Simulation summary

## amorphous SiO2 with a surface OH concentration of 4.1 × 10¹⁴ cm⁻², etch step (*O)2SiF2 + NH3(g) → (*O)SiF2(NH2) + *OH (NH3 breaking the Si-O back bond; once the site has reacted with 1 HF), reacting Si: initial d(Si-F) = 1.57, 1.58 Å, d(Si-O) = 1.59, 1.61 Å, 1.59 Å bond broken, 1.45 nm² supercell
HSE06-D3(BJ)//r2SCAN+rVV10 results
remark: one patch of a glass that a learned potential made; one site of one small amorphous model; the surface is metastable, as it has a lower form
calculated pre-reaction bandgap of the thin slab with surface states: 7.41 eV
E_HOMO − E_vac of the slab before reaction: -8.98 eV
energy of the lowest unoccupied state of the initial slab, referenced to vacuum: -1.57 eV

## (0001)-oriented β-Si3N4 covered by OH and NH species at respective areal densities of 6.0 and 6.0 per nm², etch step (*N)2(*NH)Si(OH) + HF(g) → (*N)(*NH)SiF(OH) + *NH (HF breaking the Si-N back bond (to *N), with a neighbouring group of the surface as the proton's relay), simulation cell of 1.50 nm²
r2SCAN+rVV10 results
remark: one edge is a state of the slab's back; the surface is metastable, as it has a lower form
calculated pre-reaction bandgap of the thin slab with surface states: 4.62 eV
calculated electronic gap of the thin slab model with surface-bound products, counting surface states: 4.65 eV

## hydrogen-terminated silicon (111) with one Si-H bond per top-layer atom, etch step (*Si)3Si• + BCl3(g) → (*Si)3SiCl + BCl2(g) (the dangling bond taking Cl from BCl3), simulation cell of 1.15 nm²
r2SCAN+rVV10 results
remark: its k-points omit Γ, so the gap may be too wide
calculated pre-reaction bandgap of the thin slab with surface states: 1.11 eV
calculated gap between the highest occupied and lowest unoccupied levels of the thin slab at the TS, including surface states: 0.86 eV
calculated thin-slab E_gap incl. surface states after reaction and desorption of any volatile product: 1.42 eV